Task: estimate the r2SCAN+rVV10 result for the (20$\bar{1}$) surface plane of K$_{2}$Hf$_{3}$Pd$_{9}$As$_{3}$P$_{4}$ (space group P2$_{1}$/m, monoclinic).
Answer: work function φ 3.87 eV

Task: estimate the PBEsol result for the (001) surface plane of TiTaN$_{3}$ (space group Cmcm, orthorhombic).
Answer: work function φ 3.92 eV

Task: estimate the PBEsol result for the (211) surface plane of LaCo$_{2}$P$_{4}$ (space group I4/mmm, tetragonal) (without spin polarization).
Answer: work function φ 4.27 eV

Task: estimate the r2SCAN result for the (010) surface plane of AlRuO$_{4}$ (space group Cmmm, orthorhombic).
Answer: work function φ 6.95 eV

Task: estimate the r2SCAN result for the (01$\bar{1}$5) surface plane of Ti$_{2}$V$_{2}$Mn$_{3}$Co (space group R$\bar{3}$m, rhombohedral).
Answer: work function φ 4.08 eV

Task: estimate the r2SCAN result for the (10$\bar{1}$4) surface plane of TiW$_{3}$C$_{4}$ (space group R$\bar{3}$m, rhombohedral).
Answer: work function φ 4.22 eV

Q: What does r2SCAN give for the (210) surface of CoNiBe2 (space group Fm-3m) (no spin)?
A: The work function φ is 4.61 eV.

Task: estimate the r2SCAN+rVV10 result for the (101) surface plane of Pt$_{2}$Cu (space group Pnma, orthorhombic).
Answer: work function φ 5.26 eV

Q: What does r2SCAN give for the (210) surface plane of CsCl-type RuSi (space group Pm$\bar{3}$m, cubic)?
A: The work function φ is 4.72 eV.

Q: What does r2SCAN give for the (21-31) surface of LaNi2Ir3 (space group P6/mmm) (no spin)?
A: The work function φ is 4.24 eV.

Task: estimate the r2SCAN result for the (31$\bar{1}$) surface plane of LiCr$_{4}$N$_{5}$ (space group C2/m, monoclinic).
Answer: work function φ 4.39 eV

Task: estimate the r2SCAN result for the (11$\bar{2}$3) surface plane of ScTi$_{2}$B$_{6}$ (space group R$\bar{3}$m, rhombohedral).
Answer: work function φ 4.17 eV

Q: What does LDA give for the (310) surface plane of LaPt$_{3}$Se$_{4}$ (space group Pm$\bar{3}$n, cubic)?
A: The work function φ is 4.79 eV.

Task: estimate the PBEsol result for the (101) surface plane of Lu$_{2}$Sc$_{3}$O$_{7}$ (space group C2/m, monoclinic).
Answer: work function φ 3.19 eV

Task: estimate the r2SCAN result for the (001) surface of Ba2Nb7O8S2 (space group I4/mmm).
Answer: work function φ 3.72 eV

Task: estimate the r2SCAN result for the (210) surface plane of Ru$_{2}$AlGe (space group Fm$\bar{3}$m, cubic).
Answer: work function φ 4.54 eV

Task: estimate the r2SCAN result for the (101) surface plane of LaOs$_{2}$B$_{2}$ (space group Fddd, orthorhombic).
Answer: work function φ 3.76 eV

Q: What does r2SCAN give for the (001) surface of Sc6Ir2O (space group P21/c)?
A: The work function φ is 3.03 eV.

Task: estimate the r2SCAN+rVV10 result for the (010) surface plane of Th$_{4}$Ge$_{3}$Bi (space group Cmcm, orthorhombic).
Answer: work function φ 4.05 eV

Task: estimate the r2SCAN result for the (10$\bar{1}$0) surface plane of Ba$_{3}$AgRu$_{2}$O$_{9}$ (space group P6$_{3}$/mmc, hexagonal).
Answer: work function φ 3.99 eV

Task: estimate the r2SCAN result for the (10$\bar{1}$3) surface plane of RhPt$_{3}$Sb$_{4}$ (space group P$\bar{3}$m1, trigonal).
Answer: work function φ 4.81 eV

Q: What does r2SCAN give for the (10$\bar{1}$0) surface plane of Fe$_{2}$P (space group P$\bar{6}$2m, hexagonal)?
A: The work function φ is 4.65 eV.

Q: What does r2SCAN give for the (001) surface of Ba2Gd5Te7 (space group I4/mmm)?
A: The work function φ is 1.76 eV.

Task: estimate the r2SCAN result for the (10$\bar{1}$1) surface plane of W$_{2}$Mo$_{2}$C$_{3}$ (space group P6$_{3}$/mmc, hexagonal).
Answer: work function φ 4.90 eV

Q: What does r2SCAN give for the (0001) surface plane of CsTi$_{2}$W$_{7}$Si$_{18}$N$_{36}$ (space group P$\bar{6}$m2, hexagonal)?
A: The work function φ is 2.85 eV.

Task: estimate the r2SCAN result for the (001) surface plane of TaPt$_{3}$ (space group Pmmn, orthorhombic).
Answer: work function φ 5.21 eV

Task: estimate the r2SCAN result for the (0001) surface plane of CsSc$_{2}$S$_{3}$ (space group P$\bar{3}$m1, trigonal).
Answer: work function φ 1.98 eV

Task: estimate the r2SCAN result for the (10$\bar{2}$) surface plane of CoNi$_{3}$Si$_{4}$ (space group P2$_{1}$/m, monoclinic) (without spin polarization).
Answer: work function φ 5.12 eV

Q: What does r2SCAN+rVV10 give for the (331) surface plane of LiNiIn$_{2}$ (space group Fm$\bar{3}$m, cubic) (without spin polarization)?
A: The work function φ is 3.76 eV.

Task: estimate the r2SCAN result for the (001) surface of W6GeSi (space group Pmma).
Answer: work function φ 4.50 eV

Q: What does r2SCAN give for the (210) surface plane of Ti3P-type Nb$_{3}$Si (space group P4$_{2}$/n, tetragonal)?
A: The work function φ is 3.96 eV.

Task: estimate the r2SCAN result for the (102) surface plane of Zr$_{3}$Ag$_{2}$Al (space group P4/mmm, tetragonal).
Answer: work function φ 3.99 eV